Computed values

CrCoAs$_2$ [P$\bar{3}$m1] was studied in r2SCAN, where its plasma energy equals 4.68 eV, its root-mean-square Fermi velocity equals 5.71 ×10⁵ m/s, its ρλ equals 13.4 ×10⁻¹⁶ Ω m², its plasma frequency along the direction where it is lowest equals 4.11 eV, its largest principal plasma frequency equals 4.95 eV and its ρλ along the most favorable axis equals 11.8 ×10⁻¹⁶ Ω m². Zr$_6$Zn$_{23}$ [Fm$\bar{3}$m] was studied in r2SCAN, where its plasma energy equals 2.48 eV, its root-mean-square Fermi velocity equals 2.87 ×10⁵ m/s and its ρλ equals 26.4 ×10⁻¹⁶ Ω m².